Calculated properties

With DFT (r2SCAN), we obtain for Nb3WSi2C6 (space group P3m1) (+1.5% shear strain between [11-20] and [0001]) a strain-induced change in total energy of 0.434 meV/atom and a stress in shear of 0.740 GPa.

Calculations on Sn3Ge2Si7 (space group Cm) (uniaxial ε_[001] = +2.4%, ε_⊥ = 0) with GFN1-xTB (tight binding) yield a strain-induced change in total energy of 4.551 meV/atom and a σ_uniaxial (tensile > 0) of 2.396 GPa.

Calculations on Th3P4-type U3Sb4 (+2.4% biaxial strain parallel to (111), zero out-of-plane strain) with PET-OMat-S+D3(BJ) (machine-learned potential) yield a strain-induced change in total energy of 15.68 meV/atom and a mean in-plane stress σ_∥ (positive = tensile) of 3.825 GPa.

With PET-OMat-S (machine-learned potential), we obtain for plutonium(III) fluoride (PuF3) (space group P63/mmc) (+0.8% uniaxial deformation along [11-20]) a strain-induced change in total energy of 0.056 meV/atom and a σ_uniaxial (tensile > 0) of 0.295 GPa.

With PET-OMat-S (machine-learned potential), we obtain for Ti3SnO8 (space group P2) (+1.5% uniaxial strain along [100], other dimensions held) a strain-induced change in total energy of 2.059 meV/atom and a σ_uniaxial (tensile > 0) of 4.009 GPa.

With DFT (PBEsol), we obtain for Ba2AlNbO6 (space group Fm-3m) (+1% biaxial strain in the (111) plane) a strain-induced change in total energy of 2.688 meV/atom and a mean in-plane stress σ_∥ (positive = tensile) of 3.739 GPa.

With DFT (PBEsol), we obtain for intermetallic CrFe4Rh (space group F-43m) (+2.25% biaxial strain parallel to (001)) (remark: doubtful) a strain-induced change in total energy of 12.11 meV/atom and a mean in-plane stress σ_∥ (positive = tensile) of 7.223 GPa.

With PET-OMAD-S (machine-learned potential), we obtain for lacunar spinel V4GaS8 (space group F-43m) (-1.5% biaxial strain parallel to (001)) a strain-induced change in total energy of 3.247 meV/atom and a mean in-plane stress σ_∥ (positive = tensile) of -2.217 GPa.

With DFT (PBEsol), we obtain for Cd2SeTe (space group P-4m2) (uniaxial ε_[100] = +3%, ε_⊥ = 0) a strain-induced change in total energy of 5.405 meV/atom and a σ_uniaxial (tensile > 0) of 2.033 GPa.

With MACE-MPA-0 (machine-learned potential), we obtain for intermetallic NbMo7 (space group P4/mmm) ([100]–[001] shear strain: +3.6%) a strain-induced change in total energy of 5.284 meV/atom and a stress in shear of 2.992 GPa.

Calculations on hexagonal delafossite ScCuO2 ([1-100]–[11-20] shear strain: +3.6%) with DFT (r2SCAN) yield a strain-induced change in total energy of 3.931 meV/atom and a stress in shear of 2.715 GPa.

Calculations on intermetallic Ni4Co2AuIn3 (space group Pm) (-0.75% biaxial strain parallel to (001)) with hybrid DFT (HSE06) (remark: doubtful) yield a strain-induced change in total energy of 0.896 meV/atom and a mean in-plane stress σ_∥ (positive = tensile) of -1.229 GPa.

Calculations on intermetallic Zr5CdPb3 (space group P63/mcm) (+1% biaxial strain parallel to (0001), zero out-of-plane strain) with MACE-MPA-0 (machine-learned potential) yield a strain-induced change in total energy of 3.902 meV/atom and a mean in-plane stress σ_∥ (positive = tensile) of 2.619 GPa.

With PET-MAD-S 1.6 (machine-learned potential), we obtain for Zr2Al3 (space group Fdd2) (-1% biaxial strain in the (001) plane) a strain-induced change in total energy of 2.560 meV/atom and a mean in-plane stress σ_∥ (positive = tensile) of -2.295 GPa.

Calculations on Zn4TeSSe2 (space group Cm) (uniaxial ε_[010] = +2.4%, ε_⊥ = 0) with DFT (r2SCAN) yield a strain-induced change in total energy of 4.053 meV/atom and a σ_uniaxial (tensile > 0) of 2.360 GPa.

Calculations on intermetallic Ta4Pt5Pd (space group P4/mmm) (+3% uniaxial deformation along [100]) with r2SCAN+rVV10 (remark: doubtful) yield a strain-induced change in total energy of 12.79 meV/atom.

Calculations on ZrVN2 (space group P3m1) (+2% biaxial strain in the (0001) plane) with MACE-MPA-0 (machine-learned potential) yield a strain-induced change in total energy of 9.109 meV/atom and a mean in-plane stress σ_∥ (positive = tensile) of 6.956 GPa.

Calculations on ZnAl2O4 spinel (space group Fd-3m) (+1.2% biaxial strain in the (111) plane) with rigid-ion Morse (force field) yield a strain-induced change in total energy of 3.607 meV/atom and a mean in-plane stress σ_∥ (positive = tensile) of 5.082 GPa.

Calculations on Cr2Hf2C3 (chromium hafnium carbide) (space group R3m) (+2% biaxial strain parallel to (10-10), zero out-of-plane strain) with DFT (r2SCAN) yield a strain-induced change in total energy of 14.25 meV/atom and a mean in-plane stress σ_∥ (positive = tensile) of 9.569 GPa.

Calculations on Nb3VO10 (niobium vanadium oxide) (space group P1) (+0.8% biaxial strain parallel to (001)) with PET-OMAD-S (machine-learned potential) yield a strain-induced change in total energy of 0.956 meV/atom and a mean in-plane stress σ_∥ (positive = tensile) of 1.606 GPa.

With SevenNet-0 (machine-learned potential), we obtain for CrRh2Te4 (space group C2/m) (-1% biaxial strain in the (100) plane) a strain-induced change in total energy of 1.155 meV/atom and a mean in-plane stress σ_∥ (positive = tensile) of -0.759 GPa.

Calculations on intermetallic Pd4Cu3Sn2 (space group C2/m) (-1% biaxial strain parallel to (100)) with SevenNet-l3i5 (machine-learned potential) yield a strain-induced change in total energy of 1.574 meV/atom and a mean in-plane stress σ_∥ (positive = tensile) of -1.631 GPa.

Calculations on Lu2Br5 (lutetium bromide) (space group P21/m) (uniaxial ε_[010] = +3%, ε_⊥ = 0) with r2SCAN+D3(BJ) yield a strain-induced change in total energy of 5.884 meV/atom and a σ_uniaxial (tensile > 0) of 2.118 GPa.

With DFT (PBEsol), we obtain for SnPtO4 (tin platinum oxide) (space group Cmmm) (+1.5% biaxial strain parallel to (100)) a strain-induced change in total energy of 8.498 meV/atom and a mean in-plane stress σ_∥ (positive = tensile) of 7.651 GPa.

Calculations on Ni3AgSn2Sb (nickel silver tin antimonide) (space group Cm) (+3% biaxial strain parallel to (100), zero out-of-plane strain) with MACE-MPA-0 (machine-learned potential) yield a strain-induced change in total energy of 18.96 meV/atom and a mean in-plane stress σ_∥ (positive = tensile) of 5.247 GPa.

With PBEsol+D3, we obtain for chalcopyrite silver aluminum disulfide (+2% biaxial strain parallel to (100)) a strain-induced change in total energy of 3.366 meV/atom and a mean in-plane stress σ_∥ (positive = tensile) of 1.225 GPa.

Calculations on NaCl-type tin(II) selenide (+1.5% biaxial strain parallel to (111)) with revM06 yield a strain-induced change in total energy of 1.180 meV/atom and a mean in-plane stress σ_∥ (positive = tensile) of 0.947 GPa.

With DFT-LDA, we obtain for silicon(II) sulfide (SiS) (space group Cmc21) (+1.5% uniaxial deformation along [100]) a strain-induced change in total energy of 2.361 meV/atom and a σ_uniaxial (tensile > 0) of 2.439 GPa.

With rev-vdW-DF2, we obtain for La2Te2S (space group R-3m) (+1.5% biaxial strain parallel to (0001)) a strain-induced change in total energy of 2.695 meV/atom and a mean in-plane stress σ_∥ (positive = tensile) of 0.833 GPa.

With MACE-MPA-0 (machine-learned potential), we obtain for AcCd2BiO6 (actinium cadmium bismuth oxide) (space group R3) (-3.6% biaxial strain parallel to (0001), zero out-of-plane strain) a strain-induced change in total energy of 37.34 meV/atom and a mean in-plane stress σ_∥ (positive = tensile) of -11.31 GPa.

With DFT-LDA, we obtain for corundum-type vanadium trioxide (+1% biaxial strain parallel to (11-20)) (remark: doubtful) a strain-induced change in total energy of 2.350 meV/atom and a mean in-plane stress σ_∥ (positive = tensile) of 4.104 GPa.

Calculations on CSe2 (space group P42/mnm) (+2.25% shear strain between [110] and [001]) with PBEsol+D3 yield a strain-induced change in total energy of 0.276 meV/atom and a stress in shear of 0.128 GPa.